Calculated properties

Compound & Case & Functional & Remark & Activation energy (E$_{a}$) relative to the adsorbed reactant state [eV] \\
\hline
splitting of CHOH* into co-products CH* and OH* on the (111) face of molybdenum & - & r²SCAN+rVV10//rev-vdW-DF2 & the same calculation in rev-vdW-DF2 missed its lab check & 0.24 \\
the reaction RuCp2* → Ru(cyclo[CCHCHCHCH])(Cp)* + H* on Ru(0001) precovered with 10.1 O per nm² & 1.59 nm² cell & RPBE//rev-vdW-DF2 & includes a transfer of charge that depends on the cell, and is probably overstated; the barrier may be too low, as DFT didn't follow the whole path & 1.16 \\